DFT results

crystal & symmetry & method & result \\
\hline
Cu$_{3}$Ni$_{2}$Al$_{3}$S$_{8}$ & P1, no. 1 & r²SCAN & calculated density 3.70 g/cm3; energy above the convex hull of competing phases 28 meV per atom; E$_{coh}$ per atom 4.28 eV per atom \\
Zn$_{3}$Sn$_{3}$P$_{4}$ & P$\bar{4}$m2, no. 115 & r2SCAN+rVV10 & calculated density 5.12 g/cm3; energy above the convex hull of competing phases 44 meV per atom; E$_{coh}$ per atom 3.14 eV per atom; D(E$_{F}$) 0.09 per eV per atom \\
Mg2(SO4)S & Pna21 & r2SCAN+rVV10 & calculated density 2.35 g/cm3; energy above the convex hull of competing phases 135 meV per atom; E$_{coh}$ per atom 4.61 eV per atom \\
CaAlC2 & R-3m & r²SCAN & calculated density 2.69 g/cm3; E$_{coh}$ per atom 5.44 eV per atom \\